Simulation summary

B-Nb2O5 [C2/c] / r2SCAN meta-GGA / average on-site force constant of Nb 496 N/m / average on-site force constant of O 226 N/m